Formula, Space group, Theory, Result
GaZn3YBaO7, P6_3mc, r2SCAN, V_zz(Ba) -2.31 ×10²¹ V/m²; η of the EFG at Ba 0.00; magnitude of the Ba quadrupole coupling constant 13.2 MHz; highest-frequency Ba NQR line 6.60 MHz; V_zz(Y) 0.164 ×10²¹ V/m²; η of the EFG at Y 0.00
Cu4BaS3, Pnma, r2SCAN, bulk modulus of elasticity 49.8 GPa